## zero-bias MIM junction of FE ZrO2(001) (Pca2_1) with Mo(110) on both sides, 8 cation planes thick, bcc Mo strained to fit the film, abrupt single-domain model, polarization counted from cubic fluorite, with 1 O removed for each outermost cation at its top interface, polarized toward the top interface, at the interface that the polarization points away from
r2SCAN+rVV10 results
remark: not checked against measurements
distance from the film's outermost cations to the electrode's first plane: 2.75 Å
buckling of the electrode's first plane: 0.29 Å
Bader charge of the nearer half of the electrode: 2.87 e/nm²
mean Bader charge of the film's outermost O: -1.25 e
greatest height of the film's O beyond its outermost cations: 1.47 Å

## (2×2) reconstruction of clean InAs(111)B, reaction Zn(C2H5)2(g) → ZnC2H5* + C2H5* (dissociative adsorption) at two atoms of one trimer (bare As and bare As), 1.92 nm² supercell
RPBE//r2SCAN+rVV10 results
remark: r2SCAN+rVV10 missed its lab check on barriers
activation barrier (from the adsorbed state): 0.92 eV
transition-state energy (relative to the separated reactants): 1.43 eV
reverse barrier: 1.51 eV
overall barrier (largest rise from any state to a later one): 1.43 eV

## SiH2Cl adsorbed on the N(CH3)2-precovered Si-terminated NbSi2(10-12) surface (3.9 N(CH3)2/nm²), supercell area of 1.53 nm²
rev-vdW-DF2 results
net Bader charge on the adsorbate: -0.68 e
work function change on adsorption: 0.18 eV
highest harmonic wavenumber of the adsorbate: 1612 cm-1

## amorphous InGaZnO4 (cooled at 3 K/ps), Zn atom (bonded to 4 O; 2.67 Å from the defect) at an O vacancy with one H 4.4 Å away (charge +1; as H on metal; the missing O was bonded to 2 Ga and 1 Zn; the metals nearest to the vacant site are Ga at 1.8 Å, Ga at 2.0 Å, Zn at 2.7 Å, Zn at 2.9 Å and Zn at 3.2 Å)
r2SCAN meta-GGA results
remark: such values missed their lab check; a learned potential made the glass
quadrupole coupling C_Q of ⁶⁷Zn: 31.1 MHz
field-gradient asymmetry η: 0.44

## rutile GeO2 (P42/mnm) with W on 6.25% of the Ge sites (2.2×10²¹ cm⁻³), periodic array of neutral dopants, at the undoped r2SCAN lattice, site symmetry mmm, no spin-orbit coupling
LAK on r2SCAN geometries results
remark: not checked against measurements; another form is close in energy, and other methods may prefer it
share of the conduction band edge on W: 0.9 %
spin splitting of the conduction band edge (minority minus majority): 0.033 eV

## amorphous multicomponent oxide with In, Ga and Zn cations in a mole ratio of 1:1:4, O atom (bonded to 1 Ga and 2 Zn at 1.85 to 1.92 Å), quenched structure 5, no defects
HSE06 on r2SCAN geometries results
remark: such values missed their lab check; a learned potential made the glass
quadrupole coupling C_Q of ¹⁷O: 6.11 MHz

## reaction Rh(hfac)(CO)2* + O* → Rh(hfac)(CO)* + CO2* on Rh(211) precovered with 5.6 O per nm², 1.78 nm² cell, hfac: hexafluoroacetylacetonate
harmonic transition-state theory on RPBE//rev-vdW-DF2 results
remark: the layer rearranges into a higher form than its reference, and a lower one may exist; the barrier may be too high, as the path starts above the reactants' lowest state; the barrier may be too low, as DFT didn't follow the whole path; may be too fast, as any rise to the separated fragments isn't counted
log10 of the forward rate constant in s⁻¹ (200 °C, per site at unit coverages): -11.3
log10 of the forward rate constant in s⁻¹ (300 °C, per site at unit coverages): -7.0
log10 of the forward rate constant in s⁻¹ (400 °C, per site at unit coverages): -4.1

## InAl3As4 (P-43m), F on As's site, an ordered alloy, with the pure elements as reservoirs
r2SCAN with HSE06 band edges results
remark: not checked against measurements
formation energy with Fermi level in mid gap: -1.59 eV
most stable charge with Fermi level in mid gap: 0.00 e

## bare Mo(110) surface, Al atom (in C3H11AlN; bonded to 2 H and N, and to 3 Mo of the surface) of reacted AlH3(NMe3) (split into C3H11AlN (on Mo) and H (on Mo)), adsorbed at an areal density of 0.89/nm²
PBEsol ΔSCF on r2SCAN+rVV10 geometries results
remark: not checked against measurements; other products may be lower
core-level Al 2p3/2 binding-energy shift (relative to Al bonded to 3 H and N in gaseous AlH3(NMe3), after adding the adsorbate-free surface's work function): -0.75 eV

## amorphous In-Ga-Zn oxide (In:Ga:Zn = 5:1:3), Zn atom (neighbours O at 1.95, 1.95, 1.97 and 2.09 Å; nearest metal In at 2.85 Å; 2.23 Å from the defect) at an O vacancy (charge +2; the missing O was bonded to 2 In and 2 Zn; nearest metals In at 2.1 Å, Zn at 2.2 Å, In at 2.6 Å, Zn at 2.8 Å and In at 3.4 Å)
r2SCAN meta-GGA results
remark: such values missed their lab check; a learned potential made the glass
quadrupole coupling C_Q of ⁶⁷Zn: 21.5 MHz
field-gradient asymmetry η: 0.70

## slab model of the orthorhombic Pca21 Hf0.5Zr0.5O2 (001) surface (free-standing, 8 cation layers), [001] polar axis, layer-by-layer Hf/Zr ordering, H2O adsorption on both faces (2 per face per 26 Å²), faces assigned by as-cut polarity
LDA on r2SCAN+rVV10 geometries results
remark: the same calculation in r2SCAN+rVV10 missed its lab check; the film left that phase as it relaxed, and what it became depends on the search; rough, as the bare film leaves this phase
energy change from the bare film (per H2O taken up, negative if favorable): -1.939 eV

## 4H-silicon carbide, defect pair of an As atom occupying a Si lattice site and a vanadium atom occupying a Si lattice site, 4H polytype, charge +1, spin 1/2, on the hexagonal site of Si and the quasi-cubic site of Si, about Cs symmetry, nucleus: C with 2 Si at 1.90 Å, 1 As at 1.91 Å and 1 V at 2.02 Å, 2.02 Å from the atom with the most spin
DD-PBE0 on HSE06 geometries results
isotropic ¹³C hyperfine coupling a: -18.7 MHz
axial ¹³C hyperfine coupling b (A∥ = a + 2b): 0.88 MHz
net spin on the atom (in its Voronoi cell): -0.004 electrons

## zinc blende gallium arsenide, As_Ga-O_As complex, charge state +1, C_3v symmetry
HSE06 at r2SCAN's lattice results
mean distance from O to 3 Ga neighbours (for the defect's O, 64-site cell, one k-point): 1.993 Å

## interstitial Si beneath the Al-terminated (110) surface of γ-TiAl, indices of the four-atom cell, 1.5 Si atoms/nm², most stable site up to 2.15 Å deep
r2SCAN+rVV10 on rescaled rev-vdW-DF2 geometries results
remark: the same calculation in rev-vdW-DF2 missed its lab check on pure metals; the slab may have a lower magnetic state; a whole plane shifted sideways, so it may depend on the slab's size; metastable, as a structure with a displaced host atom lies over 1 eV lower; reference state: metastable, as a structure with a displaced host atom lies lower
energy relative to Si on the surface: 2.11 eV

## interstitial O near the interface of SiO2 on the polar faces of 4H-SiC, 3.9 Å into the amorphous SiO2 from interface 2, the C face, (000-1), of 4H-SiC against SiO2, bonded to 2 Si at charge 0, bonded to 2 Si at charge -2
r2SCAN meta-GGA results
remark: one site in one model; shallow levels aren't counted; includes a wider rearrangement of the stack; its rebonding leaves an atom further out short of a bond; the defect moves or rebonds away from this site; its depth differs with its charge
stable charge with the Fermi level at the VBM of 4H-SiC: -1 e
stable charge with the Fermi level at the CBM of 4H-SiC: -2 e

## hydroxylated α-Al2O3(0001) surface with 15.3 bridging OH groups per nm², band of the C-C stretch of CH bonded to two C (mixed with the bend of CH bonded to two C; the 2nd highest in wavenumber of 3 such; one mode per cell) at the reacting site after the step O-H* + SiPh(OMe)3 → O-SiPh(OMe)2* + MeOH, 1.4 nm² surface cell
rev-vdW-DF2 results
remark: not checked against measurements; the product may have lower forms
infrared intensity (per cell, field normal to the surface): 0.0 km/mol